Calculated properties

Within r2SCAN+rVV10 with HSE06 band edges, a P-3m1 MgCl2 (0001)/R-3m GeSb2Te4 (0001) junction is found to have a VBO (MgCl2 − GeSb2Te4) of -4.38 eV and a CBO (MgCl2 − GeSb2Te4) of 2.39 eV.

Within r2SCAN+rVV10 with HSE06 band edges, an I4/mmm Ba2ZnN2 (001)/R-3m LiRhO2 (10-14) junction is found to have a VBO (Ba2ZnN2 − LiRhO2) of 0.672 eV and a CBO (Ba2ZnN2 − LiRhO2) of -1.53 eV.

Within r2SCAN+rVV10 with HSE06 band edges, a Pca2_1 CoAsS (010)/P6_3/mmc MoSe2 (0001) junction is found to have a VBO (CoAsS − MoSe2) of -0.641 eV and a CBO (CoAsS − MoSe2) of -0.258 eV.

a P-3m1 Nd2O3 (01-11)/P-3m1 Er2O2Se (0001) junction, fit 2 was studied in r2SCAN+rVV10 with HSE06 band edges (remark: 4f levels left out), where its VBO (Nd2O3 − Er2O2Se) equals -2.30 eV and its CBO (Nd2O3 − Er2O2Se) equals -0.00514 eV.

Within r2SCAN+rVV10 with HSE06 band edges, F-43m NbRuSb(100) on P4/nmm BaHCl(001) is found to have a VBO (NbRuSb − BaHCl) of 2.72 eV and a CBO (NbRuSb − BaHCl) of -0.716 eV.

Within r2SCAN+rVV10 with HSE06 band edges, Cmcm La3TaO7(100) on Cmc21 SrBi2Ta2O9(100) is found to have a VBO (La3TaO7 − SrBi2Ta2O9) of 1.12 eV and a CBO (La3TaO7 − SrBi2Ta2O9) of 2.31 eV.

R-3m CaCN2(01-12) on Ima2 Ca2Al2O5(010) was studied in r2SCAN+rVV10 with HSE06 band edges, where its VBO (CaCN2 − Ca2Al2O5) equals 0.744 eV and its CBO (CaCN2 − Ca2Al2O5) equals 0.309 eV.

Within r2SCAN+rVV10 with HSE06 band edges, a P2_1/c LaTaO4 (001)/P4_2/mnm CoF2 (100) junction, fit 2 is found to have a VBO (LaTaO4 − CoF2) of -1.22 eV and a CBO (LaTaO4 − CoF2) of -1.19 eV.

Within r2SCAN+rVV10 with HSE06 band edges, an I4_1/a BaWO4 (101)/Pnma GeS (100) junction is found to have a VBO (BaWO4 − GeS) of -2.16 eV and a CBO (BaWO4 − GeS) of 2.37 eV.

Within r2SCAN+rVV10 with HSE06 band edges, Immm Rb2PtS2(011) on Pmc21 AlInN2(010) [wurtzite (10-10)] is found to have a VBO (Rb2PtS2 − AlInN2) of 0.736 eV and a CBO (Rb2PtS2 − AlInN2) of 0.631 eV.

a Fm-3m NaBr (100)/I4/mmm Ba2SnO4 (001) junction was studied in r2SCAN+rVV10 with HSE06 band edges, where its VBO (NaBr − Ba2SnO4) equals 0.0225 eV and its CBO (NaBr − Ba2SnO4) equals 0.938 eV.

an I4/mmm KrF2 (112)/F-43m TiPtGe (110) junction was studied in r2SCAN+rVV10 with HSE06 band edges, where its VBO (KrF2 − TiPtGe) equals -3.82 eV and its CBO (KrF2 − TiPtGe) equals -0.681 eV.

Within r2SCAN+rVV10 with HSE06 band edges, a P4/nmm LaOCl (001)/Pm-3m BaSnO3 (100) junction, fit 2 is found to have a VBO (LaOCl − BaSnO3) of -1.45 eV and a CBO (LaOCl − BaSnO3) of 1.56 eV.

a Pbca ZnSb (010)/I-42d CuGaS2 (103) junction was studied in r2SCAN+rVV10 with HSE06 band edges, where its VBO (ZnSb − CuGaS2) equals 0.720 eV.

Within r2SCAN+rVV10 with HSE06 band edges, P-3m1 Pr2O3(0001) on P42/mnm MgSb2O6(001) (remark: 4f levels left out) is found to have a VBO (Pr2O3 − MgSb2O6) of 0.530 eV and a CBO (Pr2O3 − MgSb2O6) of 2.45 eV.

Within r2SCAN+rVV10 with HSE06 band edges, a C2/c Nb2O5 (100)/P-3m1 MgI2 (0001) junction is found to have a VBO (Nb2O5 − MgI2) of -1.88 eV and a CBO (Nb2O5 − MgI2) of -1.92 eV.

F-43m ScPdSb(100) on P4/nmm BiOCl(001) was studied in r2SCAN+rVV10 with HSE06 band edges, where its VBO (ScPdSb − BiOCl) equals 3.87 eV and its CBO (ScPdSb − BiOCl) equals 0.903 eV.

a Pbcm PbO (100)/R-3m CuAlO2 (11-20) junction was studied in r2SCAN+rVV10 with HSE06 band edges, where its VBO (PbO − CuAlO2) equals -0.917 eV and its CBO (PbO − CuAlO2) equals -1.51 eV.

Within r2SCAN+rVV10 with HSE06 band edges, a P6_3mc InN (0001)A/P-31m InSiTe3 (0001) junction is found to have a VBO (InN − InSiTe3) of -0.945 eV and a CBO (InN − InSiTe3) of -1.13 eV.

Within r2SCAN+rVV10 with HSE06 band edges, an I4/mmm Rb2HgO2 (101)/P6_3/mmc Li3P (0001) junction is found to have a VBO (Rb2HgO2 − Li3P) of -2.36 eV and a CBO (Rb2HgO2 − Li3P) of -0.253 eV.

Within r2SCAN+rVV10 with HSE06 band edges, a Fd-3m Ge (100)/P6_3/mmc K3P (0001) junction is found to have a VBO (Ge − K3P) of 0.744 eV and a CBO (Ge − K3P) of 0.542 eV.

Within r2SCAN+rVV10 with HSE06 band edges, a Cc Cu2SiS3 (010)/Fm-3m Cs2TeCl6 (110) junction is found to have a VBO (Cu2SiS3 − Cs2TeCl6) of 2.15 eV and a CBO (Cu2SiS3 − Cs2TeCl6) of 1.46 eV.

a P3m1 CuScS2 (11-20)/R-3m NaLuS2 (0001) junction was studied in r2SCAN+rVV10 with HSE06 band edges, where its VBO (CuScS2 − NaLuS2) equals 0.300 eV and its CBO (CuScS2 − NaLuS2) equals -1.10 eV.

an I-42m Cu2HgSiTe4 (001)/Pm-3m BaSnO3 (100) junction was studied in r2SCAN+rVV10 with HSE06 band edges, where its VBO (Cu2HgSiTe4 − BaSnO3) equals 1.72 eV and its CBO (Cu2HgSiTe4 − BaSnO3) equals -0.174 eV.

a R-3m Sb2Te2Se (0001)/Cmcm KCuO2 (010) junction was studied in r2SCAN+rVV10 with HSE06 band edges, where its VBO (Sb2Te2Se − KCuO2) equals 0.806 eV and its CBO (Sb2Te2Se − KCuO2) equals -1.93 eV.

a Pmc2_1 ScAlN2 (010) [wurtzite (10-10)]/R-3c CaCO3 (10-14) junction, fit 2 was studied in r2SCAN+rVV10 with HSE06 band edges, where its VBO (ScAlN2 − CaCO3) equals 1.85 eV and its CBO (ScAlN2 − CaCO3) equals -1.07 eV.

Within r2SCAN+rVV10 with HSE06 band edges, a P6_3mc BeO (10-10)/F-43m LiAlGe (100) junction is found to have a VBO (BeO − LiAlGe) of -5.58 eV and a CBO (BeO − LiAlGe) of 3.69 eV.

Within r2SCAN+rVV10 with HSE06 band edges, a R-3m KYS2 (0001)/F-43m GaAs (111)A junction, fit 3 is found to have a VBO (KYS2 − GaAs) of 0.531 eV and a CBO (KYS2 − GaAs) of 2.48 eV.

a P6_3/mmc K3As (10-10)/F-43m InP (110) junction was studied in r2SCAN+rVV10 with HSE06 band edges, where its VBO (K3As − InP) equals 0.776 eV and its CBO (K3As − InP) equals 0.123 eV.

Within r2SCAN+rVV10 with HSE06 band edges, a Fm-3m RbI (100)/Fd-3m Si (110) junction, fit 4 is found to have a VBO (RbI − Si) of -2.03 eV and a CBO (RbI − Si) of 1.46 eV.

Within r2SCAN+rVV10 with HSE06 band edges, a F-43m ZnS (110)/P-31m BaSb2O6 (10-11) junction is found to have a VBO (ZnS − BaSb2O6) of 2.58 eV and a CBO (ZnS − BaSb2O6) of 1.11 eV.

Within r2SCAN+rVV10 with HSE06 band edges, a F-43m InAs (111)A/R-3 MgTiO3 (0001) junction, fit 2 is found to have a VBO (InAs − MgTiO3) of 3.81 eV and a CBO (InAs − MgTiO3) of -1.16 eV.